At the r²SCAN level, a 2D form of WSSe (in-plane strain: +1.2%, biaxial) shows an energy relative to the unstrained cell of 4.458 meV/atom and a mean in-plane stress, positive in tension of 1.977 N/m.